Task: estimate the r2SCAN+rVV10 result for an N atom (bonded to 2 C and Hf, and to Zn of the surface) of intact adsorbed HfCp(NMe2)3 on (0001)-oriented wurtzite-phase ZnO, surface-hydroxylated to 5.6 bridging OH groups/nm² (surface coverage 0.92 nm⁻²) (remark: the slab has an unscreened polarization field; partly dissociated, with a bond stretched by over 18%; a bond of the surface opens).
Answer: bond length d(N-C) 1.47 Å, bond length d(N-Hf) 2.31 Å, N(adsorbate)-Zn(surface) bond distance 2.02 Å and height relative to the topmost heavy atom of the surface before adsorption 1.0 Å

Q: What does r2SCAN+rVV10 give for an N atom (bonded to 2 C and Si) of intact adsorbed SiH2(NMe2)2 on pristine copper (111) substrate (surface coverage 1.14 nm⁻²)?
A: The bond length d(N-C) is 1.45 Å, the bond length d(N-Si) is 1.71 Å and the height relative to the topmost heavy atom of the surface before adsorption is 3.1 Å.

Task: estimate the r2SCAN+rVV10 result for an N atom (bonded to 2 C and Zr, and to Si of the surface) of intact adsorbed Zr(NMe2)4 on (101) face of alpha-cristobalite (SiO₂) bearing 4.9 fluorine atoms per square nanometer (surface coverage 0.61 nm⁻²) (remark: at best metastable, as a reacted form is lower).
Answer: bond length d(N-C) 1.48 Å, bond length d(N-Zr) 2.33 Å, N(adsorbate)-Si(surface) bond distance 1.85 Å and height relative to the topmost heavy atom of the surface before adsorption 0.3 Å

Q: What does r2SCAN+rVV10 give for an N atom (in C8H25N4Sn; bonded to 2 C and Sn) of reacted Sn(NMe2)4 (turned into C8H25N4Sn (with H from the slab, on Hf and O)) on hydroxylated m-HfO₂(001) at a bridging OH coverage of 7.6 nm⁻² (surface coverage 0.95 nm⁻²) (remark: other products may be lower)?
A: The bond length d(N-C) is 1.44 Å, the bond length d(N-Sn) is 2.08 Å and the height relative to the topmost heavy atom of the surface before adsorption is 3.7 Å.

Task: estimate the r2SCAN+rVV10 result for an N atom (bonded to 2 C and Zr) of intact adsorbed Zr(NEtMe)4 on TaN(100) (cubic, clean, distorted) (surface coverage 0.65 nm⁻²) (remark: the thin slab distorts; the surface is metastable, as it has a lower form).
Answer: bond length d(N-C) 1.45 Å, bond length d(N-Zr) 2.11 Å and height relative to the topmost heavy atom of the surface before adsorption 4.2 Å